Within HSE06, tetragonal MgInSnAs (magnesium indium tin arsenide) (P4mm) is found to have a density of states within about 0.2 eV of the Fermi level of 0.398 states/eV per atom.

trigonal Hf₂O (hafnium oxide) (P-3m1) was studied in vdW-DF-cx, where its density of states within about 0.2 eV of the Fermi level equals 0.248 states/eV per atom, its mean Fermi velocity equals 6.195 10⁵ m/s, its shear modulus (Hill average) equals 106.8 GPa, its Young's modulus (Hill average) equals 269.7 GPa, its elastic constant C11 equals 332.9 GPa and its elastic constant C12 equals 107.3 GPa.

hexagonal Y-Pt-Au compound Y₃Pt₂Au₃ (P-62m) was studied in TPSS, where its density of states within about 0.2 eV of the Fermi level equals 0.647 states/eV per atom.

trigonal Fe-In compound Fe₅In (P-3m1) was studied in MS-PBEl, where its density of states within about 0.2 eV of the Fermi level equals 0.524 states/eV per atom, its spin polarisation near the Fermi level equals -21.73 % and its largest spin moment on one atom equals 2.694 μB.

rhombohedral Au₂SbSe (R-3m) was studied in MS-B86bl, where its density of states within about 0.2 eV of the Fermi level equals 0.431 states/eV per atom and its mean Fermi velocity equals 8.518 10⁵ m/s.

rhombohedral Ti₃Mo₂C₂N₃ (R3m) (at p = 5 GPa) was studied in BEEF-vdW, where its density of states within about 0.2 eV of the Fermi level equals 0.509 states/eV per atom.

PoCl2 (Fm-3m) was studied in r2SCAN, where its density of states within about 0.2 eV of the Fermi level equals 1.093 states/eV per atom, its mean Fermi velocity equals 4.397 10⁵ m/s and its energy relative to the P4/mmm structure equals 192.9 meV/atom.

orthorhombic V-Pt compound V₂Pt₃ (Immm) was studied in OFR2, where its density of states within about 0.2 eV of the Fermi level equals 0.829 states/eV per atom.

Within r2SCAN, orthorhombic VTiTaGe₃ (vanadium titanium tantalum germanide) (Imm2) (at p = 15 GPa) is found to have a density of states within about 0.2 eV of the Fermi level of 0.664 states/eV per atom.

Within AM05, monoclinic ordered Cd₀.₈Hg₀.₂O (C2/m) (under biaxial strain of +2.4% in the (001) plane) (remark: doubtful: the average over energy may be far from the value at the Fermi level itself, and can even change the other way) is found to have a density of states within about 0.2 eV of the Fermi level of 0.223 states/eV per atom.

rhombohedral LuMoN₂ (lutetium molybdenum nitride) (R-3m) was studied in WC, where its density of states within about 0.2 eV of the Fermi level equals 0.405 states/eV per atom and its mean Fermi velocity equals 4.412 10⁵ m/s.

rhombohedral Mg₂Be₂ZnTe₅ (magnesium beryllium zinc telluride) (R3m) (at p = 2 GPa) was studied in mBEEF, where its density of states within about 0.2 eV of the Fermi level equals 0.223 states/eV per atom.

tetragonal Ti-Hf-In compound TiHfIn (P4/nmm) (using the ScHfIn cell parameters) was studied in PBEsol, where its density of states within about 0.2 eV of the Fermi level equals 1.077 states/eV per atom.

orthorhombic Pd-Au-In compound Pd₃Au₃In₂ (Pmmm) (-1% uniaxial strain parallel to [001]) was studied in r2SCAN (remark: doubtful: the k-mesh, or the interpolation on it, may be too coarse), where its density of states within about 0.2 eV of the Fermi level equals 0.363 states/eV per atom.

La4NiPt3Sn2 (Cm) (+2% biaxial strain in the (010) plane, other dimensions held) was studied in v2-sregTM, where its density of states within about 0.2 eV of the Fermi level equals 0.708 states/eV per atom.

Within r2SCAN, tetragonal CrHf₂NbN₄ (chromium hafnium niobium nitride) (I-4m2) is found to have a density of states within about 0.2 eV of the Fermi level of 0.320 states/eV per atom, a spin polarisation near the Fermi level of 24.22 % and a largest spin moment on one atom of 3.176 μB.

tetragonal Rh-Ni-Cu compound RhNi₆Cu (P4/mmm) was studied in r2SCAN, where its density of states within about 0.2 eV of the Fermi level equals 0.892 states/eV per atom, its spin polarisation near the Fermi level equals -64.35 % and its largest spin moment on one atom equals 0.902 μB.

orthorhombic Co-Au-Al compound Co₂AuAl₄ (Imm2) was studied in OFR2, where its density of states within about 0.2 eV of the Fermi level equals 0.491 states/eV per atom.

rhombohedral Co-Pd-Sn compound CoPdSn₆ (R-3) was studied in PBEsol, where its density of states within about 0.2 eV of the Fermi level equals 0.616 states/eV per atom.

cubic Ta-Ni compound Ta₇Ni (Im-3m) was studied in AM05+SOC, where its density of states within about 0.2 eV of the Fermi level equals 1.000 states/eV per atom.

Within optPBE-vdW, rhombohedral Ag₂Se₃ (silver selenide) (R-3m) is found to have a density of states within about 0.2 eV of the Fermi level of 0.536 states/eV per atom.

trigonal AcFeO₆Br (P312) was studied in rSCAN (remark: doubtful: the average over energy may be far from the value at the Fermi level itself, and can even change the other way), where its density of states within about 0.2 eV of the Fermi level equals 0.265 states/eV per atom.

Within r2SCAN, rhombohedral Mn₂SbBi (R-3m) is found to have a density of states within about 0.2 eV of the Fermi level of 0.280 states/eV per atom, a mean Fermi velocity of 9.034 10⁵ m/s, a spin polarisation near the Fermi level of 67.90 %, a shear modulus (Hill average) of 25.19 GPa, a Young's modulus (Hill average) of 66.40 GPa and an elastic constant C11 of 93.67 GPa.

Within SCAN, tetragonal NiVGe (nickel vanadium germanide) (I4/mmm) (using the TiVGe cell parameters) is found to have a density of states within about 0.2 eV of the Fermi level of 0.987 states/eV per atom.

Within HSE12, Ga2S2Te (R-3m) (-3% biaxial strain in the (0001) plane) is found to have a density of states within about 0.2 eV of the Fermi level of 0.163 states/eV per atom.

trigonal In₃As₂Sb (P-3m1) (+1.2% uniaxial strain parallel to [0001]) was studied in MS-B86bl, where its density of states within about 0.2 eV of the Fermi level equals 0.473 states/eV per atom.

Within WC, Au4Ag (I4/m) is found to have a density of states within about 0.2 eV of the Fermi level of 0.277 states/eV per atom.

Within PBEsol, rhombohedral In₂Ga₂BAs₅ (R3m) is found to have a density of states within about 0.2 eV of the Fermi level of 0.043 states/eV per atom.

La3Se4 (R-3m) was studied in optPBE-vdW, where its density of states within about 0.2 eV of the Fermi level equals 0.382 states/eV per atom.

tetragonal Pd-Ag compound Pd₈Ag (I4/mmm) (under biaxial strain of +2.4% in the (001) plane) was studied in PBEsol, where its density of states within about 0.2 eV of the Fermi level equals 1.829 states/eV per atom, its energy relative to the unstrained cell equals 6.741 meV/atom and its mean in-plane stress, positive in tension equals 2.643 GPa.

Within PBEsol, Sn4GeSi3 (Cm) (+1.6% biaxial strain in the (001) plane, other dimensions held) is found to have a density of states within about 0.2 eV of the Fermi level of 0.067 states/eV per atom, an energy relative to the unstrained cell of 5.298 meV/atom and a mean in-plane stress, positive in tension of 2.035 GPa.

monoclinic ordered ZrIrAl₁.₅Ga₀.₅ (Cm) (under biaxial strain of +1% in the (010) plane) was studied in mBEEF, where its density of states within about 0.2 eV of the Fermi level equals 0.442 states/eV per atom.